compound; space group; case; method; remark; result
1T-HfTe2; P-3m1; -; r²SCAN + Boltzmann transport with electron-phonon scattering; "this method missed its lab check on Hall coefficients for a constant mean free path; without dispersion, so weakly bound layers or chains may lie too far apart; its Fermi surface is small, so slight doping could change this greatly; it has a gap, or nearly one, in some functional, so may be no metal; the lattice has imaginary phonons at 295 K in one or more functionals; so anisotropic that a polycrystal's value can lie far from the mean; may not be converged; the phonons aren't converged"; "ordinary RH at 295 K (H ∥ a, low-field limit, negative if electron-like) 308 ×10⁻¹⁰ m³/C; low-field ordinary Hall coefficient RH at 295 K for B ∥ c 1040 ×10⁻¹⁰ m³/C; orientationally averaged weak-field ordinary Hall coefficient at 295 K 553 ×10⁻¹⁰ m³/C; lattice-scattering-limited Hall mobility at 295 K based on averages over directions 170 cm²/Vs"
Al; Fm-3m; fully relaxed (111)[11-2] shear deformation; r²SCAN; past the first instability in r2SCAN; "Al–Al distance for the most elongated Al–Al neighbor pair under 17.5% shear strain 3.105 angstrom; Al–Al distance for the most elongated Al–Al neighbor pair under 19% shear strain 3.133 angstrom; Al–Al distance for the most elongated Al–Al neighbor pair under 21% shear strain 3.172 angstrom; Al–Al distance for the most elongated Al–Al neighbor pair under 24.5% shear strain 3.238 angstrom"
a (001) superlattice of perovskite SrTiO3 and BaTiO3; -; 1 and 1 cation planes in turn, stress-free, space group Cm, pseudocubic axes a ≤ b; PBEsol on r²SCAN+rVV10 geometries; not checked against measurements; "average Born effective charge of Ti along the a axis 6.68 e; average Born effective charge of Ti along the b axis 6.68 e; average Born effective charge of Ti along the c axis 6.71 e; average Born effective charge of O along the a axis -3.12 e; average Born effective charge of O along the b axis -3.12 e; average Born effective charge of O along the c axis -3.13 e"
MoBr4* + SiCl3* -> MoBr3* + SiBrCl3* on Si-terminated Mo3Si (110); -; -; RPBE//rev-vdW-DF2; "this method puts whole depositions too far uphill; an adsorbed state has a lower form, perhaps behind a barrier"; ΔE_rxn (species adsorbed separately) 0.54 eV